Calculated properties

compound & system & theory & remark & result \\
\hline
the reaction SiH3N(C(CH3)(NCH3))(CH3)* → Me-amd* + SiH3* on Cu(111) & Me-amd: N,N'-dimethylacetamidinate & optB88-vdW//rev-vdW-DF2 & not checked against measurements & energy change of the surface reaction, each species adsorbed on its own -0.19 eV \\
the reaction SiCl2F* → SiClF* + Cl* on Ni/Si-terminated NiSi(010) (axes b < a < c) & - & RPBE//rev-vdW-DF2 & not checked against measurements & energy change of the surface reaction, each species adsorbed on its own -0.59 eV \\
pristine Mo(110) & reaction GaCl3 → GaCl2* + Cl* at a full inhibitor layer of butanethiol (bound by BuSH → C4H9S* + ½ H2; 5.9 per nm²), surface cell area 1.54 nm² & optB88-vdW//r2SCAN+rVV10 & not checked against measurements; other bonds change too; the inhibitors move aside, over an unknown barrier & final-state energy with products adsorbed, relative to reactants at infinite separation -0.77 eV \\
CHCHCCCH dissociation into CHCCCH and CH on the Si-terminated (011) surface of IrSi (lattice axes b < a < c) & - & RPBE//rev-vdW-DF2 & not checked against measurements & energy change of the surface reaction, each species adsorbed on its own 1.56 eV \\
H-terminated Ge(001)-(2×1) except at the reaction site & reaction Cl* + H* → HCl(g) (recombinative desorption) at neighbouring atoms of two dimers in one row (Ge-Cl and Ge-H), 2.56 nm² supercell & RPBE//r2SCAN+rVV10 & not checked against measurements & reaction energy ΔEr to the isolated products 1.66 eV \\
H-terminated 4H-SiC(0001) & reaction SiH2(g) + H* → SiH3* (insertion in a surface bond) at a surface Si atom, 0.98 nm² supercell & ωB97M-V//r2SCAN+rVV10 with a CCSD(T) cluster correction & not checked against measurements; a structure isn't fully relaxed & energy of reaction, from isolated reactants to product -0.66 eV \\
a-Si3N4 with 4.3 NH2/nm² and 4.3 NH/nm² & reaction WF6 → WF5* + F* at a full inhibitor layer of acetylacetone (enol) (bound by Hacac + NH2* → C5H7O2* + NH3; 3.4 per nm²), less one molecule per cell,, surface cell area 1.16 nm² & rev-vdW-DF2//r2SCAN+rVV10 & not checked against measurements; a product has no bond to the surface, and might desorb; a surface atom is drawn up, over an unknown barrier; its edge-sharing tetrahedra may be unusually reactive; one patch of a glass that a learned potential made; the slab has a lower form & final-state energy with products adsorbed, relative to reactants at infinite separation -1.07 eV \\
reaction RuCp2* + H* → Ru(Cp)* + CpH* on Ru/Si-terminated CsCl-type RuSi(110) & - & optB88-vdW//rev-vdW-DF2 & this method puts whole depositions too far uphill & energy change of the surface reaction, each species adsorbed on its own -1.11 eV \\
the reaction MoH(NH2)Cp2* → Mo(NH2)Cp2* + H* on Mo/N-terminated β-Mo2N(001) & - & RPBE//rev-vdW-DF2 & this method puts whole depositions too far uphill & energy change of the surface reaction, each species adsorbed on its own 0.08 eV \\
H loss from cyclo[C(CCH2)CHCH(O)CHCH]* to the surface, giving cyclo[C(CCH)CHCH(O)CHCH]* + H*, on Ru(10-11) & - & RPBE//rev-vdW-DF2 & not checked against measurements & energy change of the surface reaction, each species adsorbed on its own -0.29 eV \\
amorphous Al2O3 surface bearing 7.2 OH groups per nm² & reaction Ru(cymene)(chd) → Ru(cymene)* + chd (Ru(cymene)(chd) = (1,3-cyclohexadiene)(p-cymene)ruthenium), surface cell area 1.11 nm² & HSE06-D3(BJ)//r2SCAN+rVV10 & not checked against measurements; one patch of a glass that a learned potential made; other bonds change too; the slab has a lower form & reaction energy from the separated reactants to the separated products 2.31 eV \\
AlN(0001) with θ(NH2) = 0.75 and θ(NH3) = 0.25 per top-layer Al atom & reaction N-H* + Hf(NO3)4 → N-Hf(NO3)3* + HNO3, surface cell area 1.00 nm² & HSE06-D3(BJ)//r2SCAN+rVV10 & not checked against measurements; the polar slab has an unscreened field & reaction energy from the separated reactants to the separated products -0.46 eV \\
reaction TiF* → Ti* + F* on Si/Ti-terminated C54-TiSi2(131) (axes a < b < c) & - & r2SCAN+rVV10//rev-vdW-DF2 & this method puts whole depositions too far uphill & energy change of the surface reaction, each species adsorbed on its own 0.65 eV \\
Br atom transfer from adsorbed SiBrI3 to the Si-terminated NbSi2(10-12) surface, leaving SiI3* & - & rev-vdW-DF2 & not checked against measurements & energy change of the surface reaction, each species adsorbed on its own -1.54 eV \\
bare W(110) & reaction PhPO3H2 → C6H6O3P* + H* (by O-H scission; PhPO3H2 = phenylphosphonic acid), 1.13 nm² cell & RPBE//r2SCAN+rVV10 & not checked against measurements & reaction energy to the adsorbed products relative to the separated reactants (annealed surface) -3.17 eV \\
AlN(11-20) clean surface & reaction Si (adatom) + Al (top layer) → Si (top layer) + Al (adatom) (an adatom's exchange into the top layer), 1.07 nm² supercell & RPBE//r2SCAN+rVV10 & not checked against measurements & energy of reaction -0.36 eV \\
reaction (EtCp)* → cyclo[C(CHCH3)CHCHCHCH]* + H* on Si-terminated NiSi2(111) & - & RPBE//rev-vdW-DF2 & not checked against measurements & energy change of the surface reaction, each species adsorbed on its own -0.09 eV \\
SiCl2CH2CHCH2* → CH2CHCH2* + SiCl2* on Co/Si-terminated CoSi(100) & - & r2SCAN+rVV10//rev-vdW-DF2 & not checked against measurements; the slab's lower magnetic state isn't used & energy change of the surface reaction, each species adsorbed on its own 0.23 eV \\
Ti(NH2)Br2* → TiBr2* + NH2* on N/Ti-terminated TiN(100) & - & optB88-vdW//rev-vdW-DF2 & this method puts whole depositions too far uphill & energy change of the surface reaction, each species adsorbed on its own 1.15 eV \\
the reaction BO* → B* + O* on Al/Rh-terminated RhAl(110) & - & r2SCAN+rVV10//rev-vdW-DF2 & not checked against measurements & energy change of the surface reaction, each species adsorbed on its own 0.91 eV \\
elementary step *SiN → *N + *Si on the Al-terminated (100) surface of RuAl & - & rev-vdW-DF2 & not checked against measurements & energy change of the surface reaction, each species adsorbed on its own 0.26 eV \\
elementary step AlHF* → AlF* + H* on the Al-terminated (110) surface of γ-TiAl & - & r2SCAN+rVV10//rev-vdW-DF2 & this method puts whole depositions too far uphill; the slab's lower magnetic state isn't used & energy change of the surface reaction, each species adsorbed on its own -0.43 eV \\
(101)-oriented alpha-cristobalite SiO2 with a silanol number of 4.9 OH/nm2 (all single silanols) & reaction O-AlMe2* + NH2 → O-AlMe(CH2)* + NH3 (hydrogen abstraction by a radical; following O-H* + AlMe3 → O-AlMe2* + CH4; the grafted Al is bonded to one O and one OH of the surface), cell area 1.63 nm² & rev-vdW-DF2//r2SCAN+rVV10 & not checked against measurements & reaction energy from separated reactants to separated products -0.48 eV; reaction energy ΔEr before product desorption, referenced to the separated reactants -0.80 eV; desorption energy of the gas-phase product 0.32 eV \\
breakdown of CH3N(CH)NH2 already adsorbed on rhodium (111) into CH3NCH* and NH2* & - & optB88-vdW//rev-vdW-DF2 & not checked against measurements & energy change of the surface reaction, each species adsorbed on its own -1.32 eV \\
Al(C2H5)Cl* dissociation to Al(C2H5)* + Cl* on the Al3Sc(111) surface exposing both Al and Sc & - & RPBE//rev-vdW-DF2 & this method puts whole depositions too far uphill & energy change of the surface reaction, each species adsorbed on its own 0.06 eV \\
amorphous MoO3 surface bearing 4.1 OH groups per square nanometer, a model of the native oxide on Mo metal & reaction butanal → C4H7O* + H* (by C-H scission), surface cell area 1.46 nm² & optB88-vdW//r2SCAN+rVV10 & not checked against measurements; one patch of a glass that a learned potential made & final-state energy with products adsorbed, relative to reactants at infinite separation -0.47 eV \\
a-WO3 with 4.1 OH/nm² (W native oxide model) & reaction O-H* + Mo(C6H6)2 → O-Mo(C6H6)(C6H6·H)*, surface cell area 1.46 nm² & rev-vdW-DF2//r2SCAN+rVV10 & not checked against measurements; a structure isn't fully relaxed; one patch of a glass that a learned potential made & final-state energy with products adsorbed, relative to reactants at infinite separation -0.92 eV \\
dissociation of adsorbed cyclo[CH(SiI)CHCHCHCH] into adsorbed Cp and SiI on the Ni-terminated (100) surface of δ-Ni2Si (lattice parameters b < a < c) & - & RPBE//rev-vdW-DF2 & not checked against measurements; a bond is so stretched that an adsorbate may be little more than its pieces & energy change of the surface reaction, each species adsorbed on its own 0.00 eV \\
dissociation of adsorbed SiH3SiH2SiH2 into adsorbed SiH3SiH2 and SiH2 on the Si-terminated Mo3Si(110) surface & - & rev-vdW-DF2 & not checked against measurements; an adsorbate has partly split & energy change of the surface reaction, each species adsorbed on its own -0.96 eV \\
O atom transfer from adsorbed CH3O to the Al-terminated Al3Ta(110) surface, leaving CH3* & - & optB88-vdW//rev-vdW-DF2 & not checked against measurements & energy change of the surface reaction, each species adsorbed on its own -0.89 eV \\
surface reaction Al(C2H5)3(ads) + CuI(ads) → Al(C2H5)3I(ads) + Cu(ads) on Al-terminated θ-CuAl2(001) & - & RPBE//rev-vdW-DF2 & this method puts whole depositions too far uphill; the surface itself rearranges & energy change of the surface reaction, each species adsorbed on its own 0.27 eV \\
loss of one O atom from adsorbed CF3CO to the Ir(111) surface, leaving CCF3* and O* & - & r2SCAN+rVV10//rev-vdW-DF2 & not checked against measurements & energy change of the surface reaction, each species adsorbed on its own -0.50 eV \\